Computed values

compound, system, method, remark, result
Ga-Zn-O in the amorphous phase (Ga:Zn at. ratio 1:5), "O atom (bonded to 4 Zn; 3.58 Å from the defect) at interstitial H (charge -1; as a hydroxyl; nearest metals Zn at 2.4 Å, Zn at 2.5 Å, Zn at 2.5 Å, Zn at 2.6 Å and Ga at 2.8 Å)", HSE06 on r2SCAN geometries, "such values missed their lab check; a learned potential made the glass; metals trap two of the electrons, and in HSE06 such forms are almost never as stable as charge +1; includes a lasting rearrangement of the glass", ¹⁷O quadrupole coupling constant (C_Q) -2.34 MHz
amorphous oxide with a metal composition of In:Ga:Zn = 3:1:1, "O atom (bonded to 2 In and 1 Ga; 3.55 Å from the defect) at an O vacancy with one H 4.0 Å away (charge -1; as H on metal; the missing O was bonded to 2 In and 2 Zn; the metals nearest to the vacant site are Ga at 1.6 Å, In at 1.6 Å, Zn at 2.1 Å, Ga at 3.2 Å and Zn at 3.4 Å)", HSE06 on r2SCAN geometries, "such values missed their lab check; a learned potential made the glass; it may ionize in a larger cell; metals trap two of the electrons, and in HSE06 such forms are almost never as stable as charge +1", ¹⁷O quadrupole coupling constant (C_Q) 5.56 MHz
amorphous oxide with a metal composition of In:Ga:Zn = 5:1:6, "O atom (bonded to 1 In, 1 Ga and 2 Zn; 2.47 Å from the defect) at an O vacancy with one H 2.7 Å away (charge -1; as H on metal; the missing O was bonded to 2 In and 2 Zn; the metals nearest to the vacant site are In at 1.7 Å, Zn at 1.9 Å, In at 2.0 Å, Zn at 2.7 Å and Ga at 3.6 Å)", r²SCAN, "such values missed their lab check; a learned potential made the glass; it may ionize in a larger cell; metals trap two of the electrons, and in HSE06 such forms are almost never as stable as charge +1", ¹⁷O quadrupole coupling constant (C_Q) 1.47 MHz; asymmetry ηQ of the quadrupole coupling tensor 0.75
amorphous In-Ga oxide (In:Ga = 2:1), "O atom (bonded to 3 Ga; 2.50 Å from the defect) at an O vacancy holding one H (charge -1; as H on metal; the missing O was bonded to 2 In and 1 Ga; nearest metals Ga at 1.6 Å, In at 1.9 Å, In at 2.4 Å, In at 3.1 Å and Ga at 3.1 Å)", HSE06 on r2SCAN geometries, "such values missed their lab check; a learned potential made the glass; metals trap two of the electrons, and in HSE06 such forms are almost never as stable as charge +1", ¹⁷O quadrupole coupling constant (C_Q) 5.78 MHz